DFT results

ThTe2I2 [C2/m] by r2SCAN with spin–orbit coupling → magnitude of the valence-band spin splitting 0.00 meV, VB spin-splitting coefficient α 0.00 eV Å, conduction-band spin splitting Δ_c 0.00 meV, coefficient α of the linear-in-k spin splitting in the conduction band 0.00 eV Å